{"formula": "gallium zinc oxide (amorphous, 1 Ga per 1 Zn)", "case": "O atom (bonded to 1 Ga and 3 Zn; 3.44 Å from the defect) at interstitial H (charge -1; as a hydroxyl; nearest metals Zn at 2.5 Å, Ga at 2.6 Å, Ga at 2.6 Å, Zn at 2.7 Å and Zn at 2.9 Å)", "xc": "LAK on r2SCAN geometries", "remark": "such values missed their lab check; a learned potential made the glass; metals trap two of the electrons", "C_Q (e²qQ/h) of ¹⁷O [MHz]": -2.66}